Calculated properties

GaN, scandium–fluorine defect pair (ScGa–FN), net spin 0 μB at charge +2 and 1 μB at charge +1 | DD-r2SCAN (remark: one charge is never the lowest (negative U); one vibration describes it poorly; from an extrapolated curve; such barriers missed their lab check, and real ones can be far lower) | E_b,n (classical, CC diagram, q = +2 before capture) 0.10 eV | E_b (Marcus), electron capture, q = +2 0.09 eV | Marcus hole-capture barrier, q = +1 0.33 eV
a-SiO2 slab carrying 1.4 free OH per nm² of surface, etch step (*O)Si(OH)3 + H2O(g) + H2O(g) → *OH + H2O(g) + Si(OH)4(g) (H2O breaking the last Si-O back bond, with a second H2O as the proton's relay; once the site has reacted with 2 H2O), at the Si that starts bonded to O at 1.62, O at 1.63, O at 1.63 and O at 1.64 Å, whose 1.64 Å bond breaks, 1.45 nm² cell | HSE06-D3(BJ)//r2SCAN+rVV10 (remark: one patch of a glass that a learned potential made; one site of one small amorphous model; the surface is metastable, as it has a lower form) | calculated initial thin-slab band gap including surface states 7.07 eV | E_HOMO (slab, before reaction, vs. vacuum) -9.01 eV | vacuum-aligned LUMO level of the starting slab -1.94 eV | calculated electronic gap of the thin product slab (surface states included, no gas-phase products present) 7.13 eV | highest occupied energy level of the slab relative to vacuum after the reaction step and removal of any gaseous product -8.96 eV | lowest unoccupied orbital energy ε_LUMO of the slab relative to E_vac (post-step, any volatile product removed) -1.84 eV
polar Pca2₁ ZrO2 containing Er on 6.25% of cation sites together with compensating O-site vacancies on 1.56% of O sites, (001) film at -2% biaxial strain, one quasi-random Zr30Er2O63 cell, lowest unconstrained path found for polarization reversal in 32 formula units | HSE06 on r2SCAN+rVV10 geometries (remark: 4f levels left out) | calculated E_gap (at the transition state) 5.26 eV
monolayer MoS2 with 2.9 F per nm² added, recoil ejection of S2MoF3 from the surface, kick along the outward normal to the group S2MoF3 as a whole, which has 2 S-Mo bonds to the surface and whose S lies 3.93 Å below the highest atom, 1.40 nm² cell at 0 K | r2SCAN+rVV10 on r2SCAN geometries (remark: not checked against measurements) | neutral S2MoF3 removal energy at frozen geometry 3.56 eV
gaseous Fe(CO)3(NCMe), name: (acetonitrile)tricarbonyliron | G0W0@ωB97X-D3(BJ)//ωB97X-D3(BJ) (remark: not checked against measurements) | BE of occupied level 1 (levels counted from the highest, degeneracies grouped) 6.6 eV | BE of occupied level 2 (levels counted from the highest, degeneracies grouped) 6.8 eV | BE of occupied level 3 (levels counted from the highest, degeneracies grouped) 7.2 eV | BE of occupied level 4 (levels counted from the highest, degeneracies grouped) 7.7 eV | BE of occupied level 5 (levels counted from the highest, degeneracies grouped) 8.1 eV | BE of occupied level 6 (levels counted from the highest, degeneracies grouped) 13.6 eV
zinc-blende BP, interstitial cobalt (Co_{i}), charge +1, 2 unpaired electrons | DFT (PBEsol) (remark: from a small supercell, whose images affect the defect strongly) | diagonal element of the isotropic on-site force-constant matrix of Co 11.5 eV/Å²
extra H atom at an interstitial site near the amorphous La2O3/amorphous SiO2 interface, 2.8 Å into the amorphous La2O3 from interface 1, bonded to 1 La + 1 O at charge +1, bonded to 4 La at charge -1 | HSE06 hybrid DFT (remark: one site in one model; not converged with the cell's size; its depth differs with its charge; this method missed its lab check) | Fermi level above the amorphous La2O3 VBM at which charge states +1 and -1 have equal formation energy 3.24 eV | E_CBM(a-La2O3) − ε(+1/-1) 1.49 eV | Fermi level above the amorphous SiO2 VBM at which charge states +1 and -1 have equal formation energy 5.34 eV | E_CBM(a-SiO2) − ε(+1/-1) 2.14 eV
Zr(C2H4)F3* → ZrF3* + C2H4* on D0₂₃ ZrAl3(110) (Al-terminated) | harmonic transition-state theory on optB88-vdW//rev-vdW-DF2 (remark: the same calculation in rev-vdW-DF2 missed its lab check on barriers; the saddle has no imaginary mode on a rigid slab) | log10 of the rate constant of the forward reaction in s⁻¹ at 200 °C 1.0 | log10 of the rate constant of the forward reaction in s⁻¹ at 300 °C 3.2 | log10 of the rate constant of the forward reaction in s⁻¹ at 400 °C 4.7 | log10 of the reverse reaction rate per site in s⁻¹ at unit coverages and 300 °C 7.3